DFT-r2SCAN run on Si dangling bond back-bonded to three O atoms near the interface of SiO₂ on Si₀.₇₅Ge₀.₂₅(001) strained to Si, 3.6 Å into the a-SiO₂ from interface 2 (remark: one site in one model; a lower electronic state wasn't relaxed; the same calculation in HSE06 missed its lab check) finished: effective correlation energy U (charge 0) = 1.73 eV
DFT-HSE06 run on C at an interstitial site near the interface between (11̄00)-oriented 4H-SiC and its SiO₂ overlayer, 1.1 Å into the amorphous SiO2 from interface 1, bonded to 1 C + 1 O at charge +2, bonded to 1 O + 2 Si at charge -2 (remark: one site in one model; includes a wider rearrangement of the stack; the defect moves or rebonds away from this site; this method missed its lab check) finished: effective correlation energy U (charge +1) = 0.29 eV, effective correlation energy U (charge -1) = 0.95 eV
DFT-r2SCAN run on interstitial H near Si₃N₄ on polar GaN faces, N-face GaN(0001̄)/a-Si₃N₄ interface 2, 2.5 Å inside the Si₃N₄, first shell of 1 N for defect charge +1 and 1 Si for -1 (remark: one site in one model; the H stays a proton, with its electrons on the stack's own atoms; its depth differs with its charge; the same calculation in HSE06 missed its lab check) finished: effective correlation energy U (charge 0) = -1.48 eV
HISS run on N on O's site in amorphous InGaZnO4 of low density (5.24 g/cm³), at an O site originally bonded to Zn at 2.02 Å, Zn at 2.04 Å, In at 2.22 Å, In at 2.23 Å (remark: a learned potential made the glass; not checked against measurements, and a related check on crystals missed; a single hole may be bound too weakly; one site in one model; includes a lasting rearrangement of the glass) finished: effective correlation energy U = 0.01 eV
DFT-HSE06 run on N vacancy close to the SiO₂/GaN interface for the two polar orientations of GaN, d = 5.9 Å from interface 2 into GaN, (0001̄) N-face of GaN abutting SiO₂, NN: 4 Ga (remark: one site in one model; not converged with the cell's size; an unsure charge correction; this method missed its lab check) finished: effective correlation energy U (charge +2) = -0.33 eV
DFT-r2SCAN run on O vacancy near the amorphous HfO₂/amorphous Al₂O₃ interface, at a depth of 5.1 Å in amorphous Al₂O₃ from interface 2, 3-fold coordinated by Al (remark: one site in one model; not converged with the cell's size; a lower structure may be missing; the same calculation in HSE06 missed its lab check) finished: effective correlation energy U (charge +1) = -0.36 eV
DD-PBE0 run on N on O's site in amorphous In-Zn oxide (In:Zn = 1:3), at an O site originally bonded to Zn at 1.96 Å, Zn at 1.96 Å, Zn at 2.00 Å, Zn at 2.05 Å (remark: a learned potential made the glass; not checked against measurements, and a related check on crystals missed; a single hole may be bound too weakly; one site in one model) finished: effective correlation energy U = 0.28 eV
DD-PBE0 run on a-InGaZnO (In:Ga:Zn = 5:1:6) with one O atom replaced by N, O site originally coordinated by three Zn at 1.94, 1.97 and 2.03 Å and one In at 2.10 Å (remark: a learned potential made the glass; not checked against measurements, and a related check on crystals missed; a single hole may be bound too weakly; one site in one model) finished: effective correlation energy U = -0.03 eV